Simulation summary

DFT-r2SCAN run on F-43m phase of BP with Si-for-B substitution at 3.12% of the B positions (doping level 1.3×10²¹ cm⁻³), neutral dopants in a periodic supercell, undoped r2SCAN lattice parameters, without SOC (remark: the same calculation in HSE06 missed its lab check) finished: Fermi level position above the VBM = 1.639 eV, optical effective mass of electrons m*_opt = 0.422 mₑ, bare free-carrier plasmon energy = 2.09 eV
HSE06 on r²SCAN geometries run on BP (F-43m) with Sn on 3.12% of the B sites (1.3×10²¹ cm⁻³), periodic array of neutral dopants, at the undoped r2SCAN lattice, no spin-orbit coupling (remark: this method missed its lab check) finished: Fermi level position above the VBM = 2.056 eV, optical effective mass of electrons m*_opt = 0.405 mₑ, bare free-carrier plasmon energy = 2.13 eV
HSE06 on r²SCAN geometries run on F-43m phase of GaSb with Si-for-Ga substitution at 6.25% of the Ga positions (doping level 1.1×10²¹ cm⁻³), neutral dopants in a periodic supercell, lattice constants fixed at the undoped r2SCAN+rVV10 values, without SOC (remark: this method missed its lab check; the sampled k-points may miss some valleys) finished: Fermi level position above the VBM = 1.379 eV, energy upshift ΔE of the fundamental absorption edge = 0.589 eV, optical effective mass of electrons m*_opt = 0.203 mₑ, bare free-carrier plasmon energy = 2.73 eV
HSE06 on r²SCAN geometries run on wz-CdS (P6_3mc) with 2.78% Al substitution on the Cd sublattice, 5.5×10²⁰ cm⁻³, neutral dopants in a periodic supercell, lattice constants fixed at the undoped r2SCAN+rVV10 values, without SOC (remark: this method missed its lab check) finished: Fermi level position above the VBM = 3.098 eV, energy upshift ΔE of the fundamental absorption edge = 1.035 eV, optical effective mass of electrons m*_opt = 0.356 mₑ, bare free-carrier plasmon energy = 1.47 eV
LAK on r²SCAN geometries run on Se-doped AlP (F-43m, 7.6×10²⁰ cm⁻³, 3.12% of P sites substituted), neutral dopants in a periodic supercell, undoped r2SCAN lattice parameters, without SOC (remark: the same calculation in HSE06 missed its lab check) finished: Fermi level position above the VBM = 2.718 eV, optical effective mass of electrons m*_opt = 0.446 mₑ, bare free-carrier plasmon energy = 1.53 eV
DFT-r2SCAN run on α-Ga2O3 (R-3c) with Nb on 3.12% of the Ga sites (1.3×10²¹ cm⁻³), periodic array of neutral dopants, at the undoped r2SCAN lattice, no spin-orbit coupling (remark: the same calculation in HSE06 missed its lab check; the band is ill-defined, so it's taken as rigid; dopant states pin the Fermi level, so the carrier count is an estimate) finished: Fermi level position above the VBM = 4.035 eV
HSE06 on r²SCAN geometries run on R3m InGaZnO₄ with 11.1% of the Zn atoms replaced by Sb (1.4×10²¹ cm⁻³), ordered uncharged dopants of point symmetry m, crystal with separate gallium and zinc layers, r2SCAN-optimized lattice of the undoped material, spin-orbit effects ignored (remark: this method missed its lab check; another form is close in energy, and other methods may prefer it) finished: Fermi level position above the VBM = 4.443 eV, energy upshift ΔE of the fundamental absorption edge = 1.460 eV, optical effective mass of electrons m*_opt = 0.488 mₑ, bare free-carrier plasmon energy = 1.96 eV
LAK on r²SCAN geometries run on bismuth-doped Si₃Ge (P-4m2) containing 3.8×10²⁰ cm⁻³ of substitutional Bi_Ge (3.12% of that sublattice), neutral dopants arranged periodically in an ordered alloy, fixed undoped r2SCAN cell, without spin-orbit interaction (remark: the same calculation in HSE06 missed its lab check; the Fermi level is uncertain; the sampled k-points may miss some valleys) finished: Fermi level position above the VBM = 1.090 eV
TASK on r²SCAN geometries run on C2/m β-Ga₂O₃ with 4.17% Re-for-Ga substitution (1.6×10²¹ dopants per cm³), charge-neutral periodic doping, site bonded to 6 oxygen atoms, cell fixed to the undoped r2SCAN lattice, dopant site symmetry m, no spin-orbit interaction (remark: the same calculation in HSE06 missed its lab check; dopant states pin the Fermi level, so the carrier count is an estimate) finished: Fermi level position above the VBM = 4.303 eV, energy upshift ΔE of the fundamental absorption edge = 0.242 eV